r2SCAN+rVV10 run on Pt(MeCp)Me3 adsorbed on fluorinated monoclinic HfO2(-111), with 18.3 F per nm², coverage 0.76 per nm², intact (remark: the surface is metastable, as it has a lower form; a bond of the surface opens) finished: shortest interfacial H-Hf bond, adsorbate H to substrate Hf = 2.52 Å, largest adsorption-induced change in Pt-C bond length = -0.056 Å, largest adsorption-induced change in C-H bond length = 0.014 Å, largest-magnitude change in C-C bond length on adsorption (signed) = 0.010 Å